## slab of orthorhombic Hf₀.₅Zr₀.₅O₂ between the (001) faces of two tungsten electrodes, O atom (bonded to 2 W at 2.05 to 2.18 Å and 2 Hf at 2.14 to 2.21 Å; 3.9 Å from the defect's centre; 1.6 Å into the orthorhombic Hf0.5Zr0.5O2 from the electrode's outer plane that the polarization points towards) at F on O's site (2.1 Å into the orthorhombic Hf0.5Zr0.5O2 from the electrode's outer plane that the polarization points towards) in a stack
LAK ΔSCF on r²SCAN geometries results
remark: atoms' shifts narrowly missed their lab check; one small model of the interface
O 1s core-level shift relative to the same atom in the defect-free structure: 0.09 eV

## 4H-SiC(0001)/Al₂O₃ interface structure, O atom (bonded to 1 C at 1.44 Å and 1 Al at 1.75 Å with an angle of 138°; 2.4 Å from the defect's centre; 0.5 Å into the amorphous Al2O3 from the interface at the C face (000-1) of 4H-SiC) at an O vacancy (charge -1; spin moment 1 μB; 1.8 Å into the amorphous Al2O3 from the interface at the C face (000-1) of 4H-SiC) in a stack
PBEsol ΔSCF on HSE06 geometries results
remark: atoms' shifts narrowly missed their lab check; one small model of the interface; the mean of any spin-split line
O 1s core-level shift relative to the same atom in the defect-free structure: -0.29 eV

## amorphous Ga-Zn-O with Ga:Zn = 2:1, O atom (neighbours Ga at 1.93 Å (which has 5 O), Zn at 1.97 Å (4 O), Ga at 1.98 Å (4 O), Zn at 2.08 Å (4 O); 2.44 Å from the defect) at interstitial H (charge -1; as H on metal; nearest metals Zn at 1.7 Å, Ga at 1.7 Å, Ga at 2.8 Å, Ga at 3.0 Å and Ga at 3.4 Å)
r²SCAN ΔSCF results
remark: not checked against measurements; a learned potential made the glass; usually not the lowest form at this charge; without the cell's charged background, about 0.2 eV higher per unit of positive charge
core-electron binding energy shift ΔCEBE of O 1s from the O mean in the defect-free film: -0.15 eV

## SiO₂/Si(110), O atom (bonded to 2 Si at 1.61 to 1.62 Å with an angle of 153°; 2.5 Å from the defect's centre; 4.9 Å into the amorphous SiO2 from the other interface) at an O vacancy (charge 0; 5.5 Å into the amorphous SiO2 from the interface) in a stack
PBEsol ΔSCF on HSE06 geometries results
remark: atoms' shifts narrowly missed their lab check; one small model of the interface
O 1s core-level shift with respect to the mean binding energy in the interior of a-SiO₂ without the defect: -0.10 eV
initial-state part of ΔE_B(O 1s) w.r.t. the mean E_B of interior sites in amorphous SiO₂ with the defect absent: 0.08 eV
final-state term in ΔE_B(O 1s), taking the interior mean of the defect-free amorphous SiO₂ as zero: -0.18 eV

## amorphous Ga-Zn-O with Ga:Zn = 5:1, O atom (neighbours Ga at 1.83 Å (which has 4 O), Ga at 1.88 Å (4 O), Ga at 1.99 Å (6 O); 2.36 Å from the defect) at interstitial H (charge -1; as H on metal; nearest metals Zn at 1.6 Å, Ga at 1.7 Å, Ga at 3.0 Å, Ga at 3.1 Å and Ga at 3.6 Å)
HSE06 ΔSCF on r²SCAN geometries results
remark: not checked against measurements; a learned potential made the glass; usually not the lowest form at this charge; without the cell's charged background, about 0.2 eV higher per unit of positive charge
core-electron binding energy shift ΔCEBE of O 1s from the O mean in the defect-free film: -0.41 eV

## hydroxylated monoclinic HfO₂(001) surface (7.6 bridging OH/nm²), O atom (in C9H21O3Ti; bonded to C and Ti, and to Hf of the surface) of the adsorbed product of the step O-H* + Ti(OiPr)4 → O-Ti(OiPr)3* + iPrOH, areal coverage of 0.95 per square nanometer
HSE06 ΔSCF on r²SCAN+rVV10 geometries results
remark: not checked against measurements; the product may have lower forms
ΔBE of O 1s with respect to O bonded to C and Ti in isolated gas-phase titanium tetraisopropoxide: 0.02 eV

## tetragonal ZrSiO₄ (space group I4₁/amd), substitutional lanthanum impurity at the zirconium site complexed with a hydrogen interstitial defect, charge 0, atom: O with 1 H at 0.99 Å, 1 Si at 1.70 Å, 1 Zr at 2.37 Å and 1 La at 2.59 Å, 1.0 Å from the defect
r²SCAN ΔSCF results
remark: such values missed their lab check
O 1s core-level shift relative to the perfect crystal: 2.37 eV
initial-state O 1s binding-energy shift with respect to the pristine crystal: 1.77 eV
final-state relaxation contribution to the O 1s BE shift from the perfect-lattice value: 0.60 eV

## MgO, substitutional gallium impurity at the magnesium site complexed with a substitutional sodium impurity at the magnesium site, charge 0, atom: O with 1 Ga at 2.00 Å, 4 Mg at 2.02 to 2.20 Å and 1 Na at 2.22 Å, 2.0 Å from the defect
PBEsol ΔSCF on r²SCAN geometries results
remark: such values missed their lab check
O 1s core-level shift relative to the perfect crystal: 0.04 eV